Calculated properties

ZnO, S atom occupying an O lattice site paired with a Zn vacancy, charge +1, spin 1/2, about C1 symmetry, nucleus: O with 4 Zn at 1.93 to 2.01 Å, 3.7 Å from the atom with the most spin
functional: r2SCAN on HSE06 geometries
remark: in a test radical the isotropic part was over 25% off the all-electron value
¹⁷O isotropic hyperfine coupling constant: -8.32 MHz
anisotropic ¹⁷O hyperfine coupling constant b (A∥ = a + 2b): -4.12 MHz

zircon-type HfSiO₄, La atom occupying a Hf lattice site paired with a La atom occupying a Hf lattice site, charge -1, spin 1/2, about C2h symmetry, nucleus: O with 1 Si at 1.61 Å, 1 Hf at 2.16 Å and 1 La at 2.27 Å, 4.18 Å from the atom with the most spin, mean of 2 alike
functional: DD-PBE0 on HSE06 geometries
¹⁷O isotropic hyperfine coupling constant: -7.83 MHz
anisotropic ¹⁷O hyperfine coupling constant b (A∥ = a + 2b): -8.07 MHz
Voronoi spin population of the atom: 0.046 electrons

corundum (Al₂O₃), C atom occupying an O lattice site paired with a Ga atom occupying an Al lattice site, charge 0, spin 1, about C1 symmetry, nucleus: O with 4 Al at 1.85 to 2.05 Å, 2.59 Å from the atom with the most spin
functional: DD-PBE0 on HSE06 geometries
¹⁷O isotropic hyperfine coupling constant: -13.3 MHz
anisotropic ¹⁷O hyperfine coupling constant b (A∥ = a + 2b): -4.40 MHz
nuclear quadrupole coupling constant of ¹⁷O: 2.30 MHz
Voronoi spin population of the atom: 0.050 electrons

m-ZrO₂, Ge atom occupying a Zr lattice site paired with an O vacancy, charge +1, spin 1/2, on the O site with 3 Zr at a mean 2.09 Å, about C1 symmetry, nucleus: O with 1 Ge at 1.87 Å and 3 Zr at 2.19 to 2.34 Å, 1.87 Å from the atom with the most spin
functional: PBEsol on HSE06 geometries
remark: this charge is never the stable one
¹⁷O isotropic hyperfine coupling constant: -12.4 MHz
anisotropic ¹⁷O hyperfine coupling constant b (A∥ = a + 2b): -4.12 MHz
nuclear quadrupole coupling constant of ¹⁷O: -3.85 MHz
Voronoi spin population of the atom: 0.026 electrons

bixbyite In2O3 (space group Ia-3), Rh on In's site, charge +1, spin 1/2, on the In site with 6 O at a mean 2.18 Å, about Ci symmetry, nucleus: O with 1 Rh at 1.99 Å and 3 In at 2.22 to 2.29 Å, 1.99 Å from the atom with the most spin, mean of 2 alike
functional: PBEsol on HSE06 geometries
¹⁷O isotropic hyperfine coupling constant: -3.32 MHz
anisotropic ¹⁷O hyperfine coupling constant b (A∥ = a + 2b): -12.5 MHz
nuclear quadrupole coupling constant of ¹⁷O: -3.65 MHz
Voronoi spin population of the atom: 0.079 electrons

monoclinic HfO₂, Ba atom occupying a Hf lattice site paired with a Ti atom occupying a Hf lattice site, charge -1, spin 1/2, about C1 symmetry, nucleus: O with 3 Hf at 2.05 to 2.11 Å, 2.59 Å from the atom with the most spin
functional: PBEsol on HSE06 geometries
remark: this charge is never the stable one
¹⁷O isotropic hyperfine coupling constant: -6.92 MHz
anisotropic ¹⁷O hyperfine coupling constant b (A∥ = a + 2b): -6.42 MHz
nuclear quadrupole coupling constant of ¹⁷O: -0.44 MHz
Voronoi spin population of the atom: 0.040 electrons

ordered Hf₀.₅Zr₀.₅O₂ (space group Pc), Al atom occupying a Hf lattice site paired with a La atom occupying a Zr lattice site, polar orthorhombic phase, Hf and Zr in alternate (001) planes, charge -1, spin 1/2, about C1 symmetry, nucleus: O with 1 Hf at 2.11 Å, 1 O at 2.11 Å and 2 Zr at 2.14 to 2.18 Å, 2.11 Å from the atom with the most spin
functional: PBEsol on HSE06 geometries
remark: this charge is never the stable one
¹⁷O isotropic hyperfine coupling constant: -48.5 MHz
anisotropic ¹⁷O hyperfine coupling constant b (A∥ = a + 2b): -66.9 MHz
nuclear quadrupole coupling constant of ¹⁷O: -5.45 MHz
Voronoi spin population of the atom: 0.417 electrons

β-Ga2O3 (space group C2/m), Pb on Ga's site, charge 0, spin 1/2, on the Ga site with 6 O at a mean 2.00 Å, about Cs symmetry, nucleus: O with 2 Ga at 1.83 to 1.93 Å and 1 Pb at 2.20 Å, 2.2 Å from the atom with the most spin, mean of 2 alike
functional: DFT-HSE06
remark: this charge is never the stable one
¹⁷O isotropic hyperfine coupling constant: -86.4 MHz
anisotropic ¹⁷O hyperfine coupling constant b (A∥ = a + 2b): -24.1 MHz
nuclear quadrupole coupling constant of ¹⁷O: 4.59 MHz
EFG asymmetry parameter η: 0.59
Voronoi spin population of the atom: 0.143 electrons
spin-up minus spin-down s occupation in the atom's PAW sphere: 0.011 electrons

MgO, Sc atom occupying a Mg lattice site paired with a Sc atom occupying a Mg lattice site, charge 0, spin 1, about D2h symmetry, nucleus: O with 6 Mg at 2.08 to 2.11 Å, 4.7 Å from the atom with the most spin, mean of 2 alike
functional: r2SCAN on HSE06 geometries
remark: in a test radical the isotropic part was over 25% off the all-electron value
¹⁷O isotropic hyperfine coupling constant: -1.24 MHz
anisotropic ¹⁷O hyperfine coupling constant b (A∥ = a + 2b): -0.14 MHz

hexagonal La₂O₃ (space group P-3m1), Al atom occupying a La lattice site paired with an Al atom occupying a La lattice site, charge +1, spin 1/2, about C1 symmetry, nucleus: O with 4 La at 2.37 to 2.48 Å, 2.96 Å from the atom with the most spin
functional: DFT-HSE06
¹⁷O isotropic hyperfine coupling constant: -3.06 MHz
anisotropic ¹⁷O hyperfine coupling constant b (A∥ = a + 2b): -4.23 MHz
nuclear quadrupole coupling constant of ¹⁷O: -0.65 MHz
EFG asymmetry parameter η: 0.30
Voronoi spin population of the atom: 0.022 electrons
spin-up minus spin-down s occupation in the atom's PAW sphere: 0.001 electrons

cubic Y₂O₃ (space group Ia-3), N atom occupying an O lattice site paired with a Si atom occupying an Y lattice site, charge -1, spin 1/2, on the Y site with 6 O at a mean 2.28 Å, about C1 symmetry, nucleus: O with 4 Y at 2.21 to 2.30 Å, 4.17 Å from the atom with the most spin
functional: r2SCAN on HSE06 geometries
remark: this charge is never the stable one; in a test radical the isotropic part was over 25% off the all-electron value
¹⁷O isotropic hyperfine coupling constant: -15.5 MHz
anisotropic ¹⁷O hyperfine coupling constant b (A∥ = a + 2b): -2.88 MHz

α-quartz SiO₂, Ge atom occupying a Si lattice site paired with the Cu interstitial, charge +2, spin 1/2, about C1 symmetry, nucleus: O with 1 Si at 1.68 Å, 1 Ge at 1.81 Å and 1 Cu at 1.88 Å, 1.88 Å from the atom with the most spin
functional: DFT-HSE06
¹⁷O isotropic hyperfine coupling constant: -32.0 MHz
anisotropic ¹⁷O hyperfine coupling constant b (A∥ = a + 2b): -11.3 MHz
nuclear quadrupole coupling constant of ¹⁷O: 5.81 MHz
EFG asymmetry parameter η: 0.65
Voronoi spin population of the atom: 0.058 electrons
spin-up minus spin-down s occupation in the atom's PAW sphere: 0.004 electrons

cassiterite (SnO₂), vanadium atom occupying a Sn lattice site, charge 0, spin 1/2, about D2h symmetry, nucleus: O with 3 Sn at 2.05 to 2.07 Å, 3.8 Å from the atom with the most spin, mean of 4 alike
functional: r2SCAN on HSE06 geometries
remark: in a test radical the isotropic part was over 25% off the all-electron value
¹⁷O isotropic hyperfine coupling constant: -4.36 MHz
anisotropic ¹⁷O hyperfine coupling constant b (A∥ = a + 2b): -0.60 MHz

alpha-quartz GeO₂, F atom occupying an O lattice site paired with a Ge vacancy, charge 0, spin 1/2, about C1 symmetry, nucleus: O with 2 Ge at 1.74 to 1.75 Å, 2.88 Å from the atom with the most spin
functional: PBEsol on HSE06 geometries
¹⁷O isotropic hyperfine coupling constant: -7.33 MHz
anisotropic ¹⁷O hyperfine coupling constant b (A∥ = a + 2b): -3.06 MHz
nuclear quadrupole coupling constant of ¹⁷O: -7.33 MHz
Voronoi spin population of the atom: 0.018 electrons

sinoite (Si₂N₂O), C atom occupying a N lattice site paired with a C atom occupying a N lattice site, charge 0, spin 1, about C1 symmetry, nucleus: O with 2 Si at 1.62 Å, 2.77 Å from the atom with the most spin
functional: DD-PBE0 on HSE06 geometries
¹⁷O isotropic hyperfine coupling constant: -13.1 MHz
anisotropic ¹⁷O hyperfine coupling constant b (A∥ = a + 2b): 1.16 MHz
nuclear quadrupole coupling constant of ¹⁷O: -5.09 MHz
Voronoi spin population of the atom: 0.029 electrons

rutile TiO₂, Co atom occupying a Ti lattice site, charge +1, spin 1, about C1 symmetry, nucleus: O with 3 Ti at 1.90 to 2.02 Å, 2.83 Å from the atom with the most spin
functional: DD-PBE0 on HSE06 geometries
remark: this charge is never the stable one
¹⁷O isotropic hyperfine coupling constant: -1.23 MHz
anisotropic ¹⁷O hyperfine coupling constant b (A∥ = a + 2b): -1.62 MHz
Voronoi spin population of the atom: 0.017 electrons

tetragonal ZrSiO₄ (space group I4₁/amd), P atom occupying a Si lattice site paired with a Zr vacancy, charge 0, spin 1/2, about C1 symmetry, nucleus: O with 1 Si at 1.70 Å and 1 Zr at 2.38 Å, with the most spin
functional: PBEsol on HSE06 geometries
remark: this charge is never the stable one
¹⁷O isotropic hyperfine coupling constant: -18.1 MHz
anisotropic ¹⁷O hyperfine coupling constant b (A∥ = a + 2b): -93.9 MHz
nuclear quadrupole coupling constant of ¹⁷O: -9.82 MHz
Voronoi spin population of the atom: 0.646 electrons